{"compound": "CrAl12", "space_group": "Im-3, #204", "method": "GGA-PBEsol", "bulk modulus B_0 [GPa]": 94}
{"compound": "MnAl2TiO6", "space_group": "R3, #146", "system": "(0001)-plane biaxial strain: +1%", "method": "HSE", "remark": "not the ground state", "ε_zz (z normal to the (0001) plane) [%]": -0.656}
{"compound": "Ag3SnF7", "space_group": "R3m, #160", "method": "HSE06+BSE", "E_b^exc of the direct-exciton ground state [eV]": 0.922}
{"compound": "hafnium monosilicide", "space_group": "Fm-3m, #225", "method": "MACE-MPA-0 (machine-learned potential)", "bulk modulus B_0 [GPa]": 112}
{"compound": "ditantalum pentoxide", "space_group": "C2/m, #12", "system": "-2.25% (010) biaxial strain, out-of-plane dimension fixed", "method": "HSE", "calculated bandgap [eV]": 4.8, "observed": "unstrained Ta2O5 (phase not stated): band gap = 3.85 eV (crystalline)"}
{"compound": "V2Pd3", "space_group": "I4/mmm, #139", "method": "MEAM (force field)", "remark": "without LO-TO splitting", "top zone-centre optical mode [1/cm]": 266}
{"compound": "wurtzite zinc telluride", "space_group": "P63mc, #186", "method": "r²SCAN", "hole effective mass m_h* harmonically averaged over directions [m_e]": 0.281, "observed": "ZnTe (F-43m): hole mass = 0.6 m_e (300 K)"}
{"compound": "TaCo5Zn4", "space_group": "P4/mmm, #123", "method": "PBEsol+SOC", "electronic density of states near the Fermi level (within about 0.2 eV) [states/eV per atom]": 1.053, "largest on-site spin moment [μ_B]": 1.091, "maximum absolute m_orb over all atomic sites [μ_B]": 0.121}